Calculated properties

formula & symmetry & functional & result \\
\hline
Sc$_6$MgZr & No. 123 & r²SCAN & maximum sphere-projected spin moment 0.54 μ_B \\
Sr(VO)$_2$(AsO$_4$)$_2$ & No. 19 & r2SCAN+U & maximum sphere-projected spin moment 0.76 μ_B; mean spin-splitting energy over the uppermost 1 eV of the occupied bands 0.000 eV; average spin splitting within 1 eV above the conduction band minimum 0.00 eV; energy of the most stable non-altermagnetic spin configuration with respect to the most stable altermagnetic one 0.4 meV per magnetic atom \\
Mn$_6$Ni$_{16}$Si$_7$ G-phase & - & r²SCAN & maximum sphere-projected spin moment 3.91 μ_B; energy of the most stable non-altermagnetic spin configuration with respect to the most stable altermagnetic one -32 meV per magnetic atom \\
CrPd6Cu5 & Cmmm & r²SCAN & maximum sphere-projected spin moment 3.17 μ_B \\
Zr$_2$MnPt$_3$Si$_4$ & No. 115 & r²SCAN & maximum sphere-projected spin moment 3.02 μ_B \\
CrFeP$_2$ & No. 26 & r²SCAN & maximum sphere-projected spin moment 1.58 μ_B; energy of the most stable non-altermagnetic spin configuration with respect to the most stable altermagnetic one -91 meV per magnetic atom \\
K3CoO2 & Pnma & r²SCAN & maximum sphere-projected spin moment 1.67 μ_B; energy of the most stable non-altermagnetic spin configuration with respect to the most stable altermagnetic one -2.7 meV per magnetic atom \\
V$_4$Cr$_2$Ga & No. 166 & r²SCAN & maximum sphere-projected spin moment 2.26 μ_B \\
Co$_3$Ti(PO$_4$)$_4$ & No. 6 & r2SCAN+U & maximum sphere-projected spin moment 3.03 μ_B \\
CrHfTaO$_6$ & No. 102 & r2SCAN+U & maximum sphere-projected spin moment 2.46 μ_B; energy of the most stable non-altermagnetic spin configuration with respect to the most stable altermagnetic one -0.9 meV per magnetic atom \\
NaLi$_6$IrO$_6$ & No. 12 & r²SCAN & maximum sphere-projected spin moment 0.86 μ_B \\
EuAu$_2$In$_4$ & No. 62 & r²SCAN & maximum sphere-projected spin moment 6.87 μ_B; energy of the most stable non-altermagnetic spin configuration with respect to the most stable altermagnetic one -3.1 meV per magnetic atom \\
SrAg5F8 & I-4m2 & r²SCAN & maximum sphere-projected spin moment 0.39 μ_B \\
Sc$_6$In$_5$Ga & No. 65 & r²SCAN & maximum sphere-projected spin moment 0.38 μ_B \\
SrY$_5$ & No. 8 & r²SCAN & maximum sphere-projected spin moment 0.35 μ_B \\
CaV5O7 & P21/m & r2SCAN+U & maximum sphere-projected spin moment 2.09 μ_B; energy of the most stable non-altermagnetic spin configuration with respect to the most stable altermagnetic one -7.6 meV per magnetic atom \\
TiCo$_3$P$_2$ & No. 12 & r²SCAN & maximum sphere-projected spin moment 0.55 μ_B \\
Zr$_4$Fe$_7$Ge$_6$ & No. 229 & r²SCAN & maximum sphere-projected spin moment 2.53 μ_B \\
Rb$_2$NaCoF$_6$ & No. 71 & r2SCAN+U & maximum sphere-projected spin moment 3.16 μ_B \\
Rb$_2$OsCl$_6$ & No. 139 & r2SCAN+rVV10 & maximum sphere-projected spin moment 1.18 μ_B \\
CaFe$_2$Si$_2$B & No. 123 & r²SCAN & maximum sphere-projected spin moment 1.76 μ_B \\
Ti$_6$CrSn$_2$ & No. 189 & r²SCAN & maximum sphere-projected spin moment 2.07 μ_B \\
V$_2$Co$_2$Pd & No. 127 & r²SCAN & maximum sphere-projected spin moment 0.70 μ_B; mean spin-splitting energy over the uppermost 1 eV of the occupied bands 0.046 eV; average spin splitting within 1 eV above the conduction band minimum 0.048 eV; maximum spin polarisation of the current 22 %; energy of the most stable non-altermagnetic spin configuration with respect to the most stable altermagnetic one -0.7 meV per magnetic atom \\
α-Na$_2$NpO$_4$ & - & r2SCAN+U & maximum sphere-projected spin moment 0.92 μ_B; energy of the most stable non-altermagnetic spin configuration with respect to the most stable altermagnetic one -5.2 meV per magnetic atom \\
Be$_3$Mn$_4$Si$_3$O$_{12}$Se & No. 218 & r2SCAN+U & maximum sphere-projected spin moment 4.12 μ_B; mean spin-splitting energy over the uppermost 1 eV of the occupied bands 0.026 eV; average spin splitting within 1 eV above the conduction band minimum 0.050 eV; energy of the most stable non-altermagnetic spin configuration with respect to the most stable altermagnetic one 0.0 meV per magnetic atom \\
Cs$_2$MnNp$_2$S$_6$ & No. 12 & r2SCAN+rVV10 & maximum sphere-projected spin moment 4.40 μ_B \\
MnAlPa2O8 & C2/m & r²SCAN & maximum sphere-projected spin moment 3.20 μ_B \\
AgFeCl$_5$ & No. 15 & r2SCAN+U+rVV10 & maximum sphere-projected spin moment 3.85 μ_B; energy of the most stable non-altermagnetic spin configuration with respect to the most stable altermagnetic one -28 meV per magnetic atom \\
Y$_2$MnIr$_3$Si$_4$ & No. 115 & r²SCAN & maximum sphere-projected spin moment 3.30 μ_B \\
CoIr & No. 51 & r²SCAN & maximum sphere-projected spin moment 2.00 μ_B \\
BaFeB & No. 129 & r2SCAN+rVV10 & maximum sphere-projected spin moment 1.19 μ_B \\
FeGeSbO$_6$ & No. 102 & r2SCAN+U & maximum sphere-projected spin moment 4.03 μ_B; energy of the most stable non-altermagnetic spin configuration with respect to the most stable altermagnetic one -9.8 meV per magnetic atom \\